DFT results

1. CdI (space group P-3m1): rev-vdW-DF2 E_f -0.39 eV/atom
2. Cd4BeSe5 (space group I-4, tetragonal): r2SCAN+rVV10 magnetization M 0.00 μB per atom
3. SrMn2As2 (space group I4/mmm, tetragonal): r2SCAN magnetization M 0.00 μB per atom
4. Na6MnTe4 (space group P6_3mc, hexagonal), neutral missing tellurium atom (V_{Te}): r2SCAN+rVV10 vacancy-induced change in total magnetic moment 0.00 μ_B